Calculated properties

When a pair made of H at an interstitial site and a Mg-for-Al substitution in alpha-alumina [R-3c, no. 167] (M_tot = 2 μ_B at q = +2, M_tot = 1 μ_B at q = +1) is calculated with DFT-HSE06 (remark: it has rearranged away from the named sites; one charge is never the lowest (negative U); from an extrapolated curve; such values missed their lab check), the lattice relaxation energy in charge state +2, starting from the relaxed structure of charge state +1 is 1.24 eV and the Huang-Rhys parameter for charge state +2, from the relaxed geometry of charge state +1 is 19.
We ran HISS on a pair made of Ni at an interstitial site and a Sn substitutional in diamond cubic silicon (M_tot = 1 μ_B at q = +1, M_tot = 0 μ_B at q = 0) (remark: the pair isn't bound at some charges; such values missed their lab check) and found that its lattice relaxation energy in charge state +1, starting from the relaxed structure of charge state 0 is 0.11 eV, its Huang-Rhys parameter for charge state +1, from the relaxed geometry of charge state 0 is 4.4, its ħΩ (charge +1, +1/0 configuration coordinate) is 26 meV, its lattice relaxation energy in charge state 0, starting from the relaxed structure of charge state +1 is 0.11 eV, its Huang-Rhys parameter for charge state 0, from the relaxed geometry of charge state +1 is 4.3 and its ħΩ (charge 0, +1/0 configuration coordinate) is 26 meV.
We ran DFT-HSE06 on Ta on Hf's site next to interstitial H in HfZrO4 [Pc] (net spin 1 μB at charge -1 and 0 μB at charge -2, in a metastable form at charge -2) (remark: a lower electronic state was found; such values missed their lab check) and found that its lattice relaxation energy in charge state -1, starting from the relaxed structure of charge state -2 is 1.28 eV, its Huang-Rhys parameter for charge state -1, from the relaxed geometry of charge state -2 is 55, its ħΩ (charge -1, -1/-2 configuration coordinate) is 19 meV, its lattice relaxation energy in charge state -2, starting from the relaxed structure of charge state -1 is 1.05 eV, its Huang-Rhys parameter for charge state -2, from the relaxed geometry of charge state -1 is 38 and its ħΩ (charge -2, -1/-2 configuration coordinate) is 22 meV.
When a pair made of a La-for-Hf substitution and a C-for-O substitution in baddeleyite-type hafnium oxide (4-coordinate O site, mean O–Hf bond length 2.20 Å, spin-only moments 1 μB (charge -2) and 0 μB (charge -3), charge -3 in a higher-lying local minimum) is calculated with DFT-HSE06 (remark: the pair isn't bound at some charges; such values missed their lab check), the lattice relaxation energy in charge state -2, starting from the relaxed structure of charge state -3 is 0.95 eV, the Huang-Rhys parameter for charge state -2, from the relaxed geometry of charge state -3 is 29, the ħΩ (charge -2, -2/-3 configuration coordinate) is 26 meV, the lattice relaxation energy in charge state -3, starting from the relaxed structure of charge state -2 is 0.93 eV, the Huang-Rhys parameter for charge state -3, from the relaxed geometry of charge state -2 is 27 and the ħΩ (charge -3, -2/-3 configuration coordinate) is 27 meV.
We ran HISS on a vacancy of Si next to interstitial H in α-quartz SiO2 [P3221] (net spin 0 μB at charge -1 and 1 μB at charge -2) (remark: a lower electronic state was found; one charge is never the lowest (negative U); such values missed their lab check) and found that its lattice relaxation energy in charge state -1, starting from the relaxed structure of charge state -2 is 3.78 eV.
We ran HISS on a Sb-for-Ga substitution in β-gallium oxide [C2/m, no. 12] (Ga site, CN = 6 (O), d_avg = 2.00 Å, M = 0 μB (q = +2), 1 μB (q = +1)) (remark: one charge is never the lowest (negative U); from an extrapolated curve; such values missed their lab check) and found that its lattice relaxation energy in charge state +1, starting from the relaxed structure of charge state +2 is 1.33 eV and its Huang-Rhys parameter for charge state +1, from the relaxed geometry of charge state +2 is 27.
When Ru at an interstitial site in 4H-silicon carbide [P6_3mc, no. 186] (M_tot = 0 μ_B at q = +2, M_tot = 1 μ_B at q = +1) is calculated with DFT-r2SCAN (remark: such values missed their lab check), the lattice relaxation energy in charge state +2, starting from the relaxed structure of charge state +1 is 0.36 eV, the Huang-Rhys parameter for charge state +2, from the relaxed geometry of charge state +1 is 5.8, the ħΩ (charge +2, +2/+1 configuration coordinate) is 53 meV, the lattice relaxation energy in charge state +1, starting from the relaxed structure of charge state +2 is 0.24 eV, the Huang-Rhys parameter for charge state +1, from the relaxed geometry of charge state +2 is 4.3 and the ħΩ (charge +1, +2/+1 configuration coordinate) is 42 meV.
We ran HISS on a pair made of a F-for-N substitution and an As-for-N substitution in hexagonal gallium nitride (M_tot = 1 μ_B at q = +1, M_tot = 0 μ_B at q = 0) (remark: one charge is never the lowest (negative U); such values missed their lab check) and found that its lattice relaxation energy in charge state +1, starting from the relaxed structure of charge state 0 is 1.09 eV, its Huang-Rhys parameter for charge state +1, from the relaxed geometry of charge state 0 is 39, its ħΩ (charge +1, +1/0 configuration coordinate) is 25 meV, its lattice relaxation energy in charge state 0, starting from the relaxed structure of charge state +1 is 1.20 eV, its Huang-Rhys parameter for charge state 0, from the relaxed geometry of charge state +1 is 34 and its ħΩ (charge 0, +1/0 configuration coordinate) is 33 meV.